Calculated properties

monoclinic hafnium dioxide, N_O, 4e Wyckoff site, (x, y, z) = (0.43, 0.17, 0.66) by HSE → emission width at 300 K (electron capture at charge 0) 0.70 eV
gallium aluminum nitride (GaAl₂N₃) (No. 8), N_Al, at (0.67, 0, 0.33), Wyckoff 2a by r2SCAN with HSE06 band edges (remark: further charges may be stable) → emission width at 300 K (electron capture at charge +1) 0.58 eV
kesterite copper magnesium tin selenide, Sb_Sn by r2SCAN with HSE06 band edges → emission width at 300 K (hole capture at charge 0) 0.17 eV
NbO(AsO₄) (No. 85), V_O, 2c site (0.25, 0.25, 0.73) by r2SCAN with HSE06 band edges (remark: further charges may be stable) → emission width at 300 K (hole capture at charge +1) 0.62 eV